Computed values

compound & space group & method & result \\
\hline
rhombohedral K3Y3NpS8 & R-3m, No. 166 & r²SCAN+rVV10 & net moment 0.00 μB/atom \\
cubic YRhP & P2_13, No. 198 & DFT (r2SCAN) & plasma frequency 1.10 eV; rms Fermi velocity 2.15 ×10⁵ m/s; resistivity times mean free path 102 ×10⁻¹⁶ Ω m² \\